Calculated properties

Q: What does rVV10 give for SnVTe<sub>4</sub> (P-6m2)?
A: The net magnetic moment μ is 0.2 Bohr magnetons per atom.

Task: estimate the PBEsol result for ZrNi<sub>2</sub>In (P6<sub>3</sub>/mmc).
Answer: formation energy per atom -0.4 eV/atom

Task: estimate the r2SCAN result for NbSnPtS<sub>6</sub> (P3m1).
Answer: density of states N(E) averaged over approximately E<sub>F</sub> ± 0.2 eV 0.255 states/eV per atom

Q: What does PET-OMAD-S (machine-learned potential) give for SrGa2Al4 (Cmmm)?
A: The average volume per atom is 19 Å³ per atom.

Task: estimate the r2SCAN result for BaSiS<sub>3</sub> (C2/m).
Answer: formation energy per atom -1.6 eV/atom

Q: What does r2SCAN give for ordered SrSnAs<sub>0.5</sub>P<sub>0.5</sub> (Pm)?
A: The average volume per atom is 29 Å³ per atom.

Task: estimate the r²SCAN+rVV10 result for r-BN (R3m) (+2% biaxial strain in the (0001) plane, other dimensions held).
Answer: E(ε) − E(0) 23.26 meV atom⁻¹ and mean in-plane stress σ<sub>∥</sub> (positive = tensile) 20.74 GPa

Task: estimate the optB86b-vdW result for L12 PtPd<sub>3</sub> ((001) plane strained biaxially by -3%).
Answer: lowest optical-branch frequency at the BZ center (negative for an imaginary mode) 125.5 cm⁻¹

Task: estimate the M08-SO result for ordered Cd<sub>0.5</sub>Zn<sub>0.5</sub>In<sub>2</sub>O<sub>4</sub> (R3m) ((0001) plane strained biaxially by +0.8%).
Answer: calculated VBM–CBM gap 4.7 eV

Q: What does PBEsol give for BaHfP2O8 (P-3m1) (+0.75% biaxial strain in the (0001) plane) (remark: without LO-TO splitting)?
A: The highest phonon wavenumber at q = 0 (without LO–TO splitting) is 1180 cm⁻¹.

Task: estimate the HSE06 result for LaAuPd<sub>2</sub> (R3m) (remark: without LO-TO splitting).
Answer: highest phonon wavenumber at q = 0 (without LO–TO splitting) 181 cm⁻¹

Q: What does PET-OMat-S (machine-learned potential) give for Sr2ZnSi3 (Cm)?
A: The average volume per atom is 23 Å³ per atom.